triclinic Sc₂Si₄O₁₁ (space group P-1) by rev-vdW-DF2 → V/N 15 Å3/atom
In4P2BiSb (space group Pmm2) by DFT (PBEsol) → V/N 30 Å3/atom
orthorhombic Al₂In₂NAs₃ (space group Pmm2), -2% [001] uniaxial strain by GFN1-xTB (tight binding) (remark: doubtful: it relaxed to a cell whose proportions differ from the given one's by over 8%) → V/N 20 Å3/atom
tetragonal TiGeO₄ (space group I-4) by MACE-MPA-0 (machine-learned potential) → Voigt–Reuss–Hill shear modulus 11.29 GPa, E_VRH 27.78 GPa, c11 40.11 GPa, c12 -9.08 GPa, c13 14.29 GPa, c33 50.34 GPa
ZrPt4Au4 (space group I4/mmm) by r2SCAN meta-GGA → a-axis length 8.521 Å, cell length c 4.143 Å, ρ 18.32 g cm⁻³, average distance from each atom to its closest neighbor 2.826 Å, min. Au–1NN distance 2.838 Å, longest Au bond length in the first coordination shell 2.888 Å
trigonal NbTaHf₅C₃ (space group P3m1) by MACE-MPA-0 (machine-learned potential) → softest optical mode frequency at q = 0 (negative if unstable) -56.18 cm-1
monoclinic ordered Sn₀.₂₅Ge₀.₇₅O₂ (space group C2/m), +2% strain along [100], no Poisson relaxation by DFT (PBEsol) → electron band mass 0.20 m_e
monoclinic hafnium sesquioxide (space group C2/m), +0.75% [010] uniaxial strain by HSE06 hybrid DFT → average DOS within approximately ±0.2 eV of the Fermi level 0.275 states/eV per atom
monoclinic SnThSe₃ (space group P2₁/m) by r2SCAN meta-GGA → Se-site bond distance averaged over the first neighbor shell 3.170 Å
tetragonal SnHfPb₂O₆ (space group P4/mmm) by MGGAC → electron band mass 0.29 m_e
Au2AlGaSe4 (space group I222) by HSE06+D3(BJ) (remark: doubtful: it includes the strain energy of another functional's geometry) → formation enthalpy -0.5 eV/atom
monoclinic Al₂NiCo₃ (space group Cm), (100)-plane biaxial strain: +1.6%, cell clamped out of plane by HSE06 hybrid DFT → computed bandgap energy 0.0 eV
rhombohedral ordered SnS₀.₂Te₀.₈ (space group R-3m) by r2SCAN meta-GGA → computed bandgap energy 0.0 eV
rhombohedral BiAu₂AgBa₄ (space group R-3m) by r2SCAN meta-GGA → computed bandgap energy 0.0 eV
monoclinic PbHgMg₄Se₄Te₂ (space group Cm), -3% (010) biaxial strain by DFT (PBEsol) → electron band mass 0.20 m_e
tetragonal NiCo₂Ti (space group I-4m2) by GAM (remark: doubtful) → magnetic moment per atom 0.6 Bohr magnetons per atom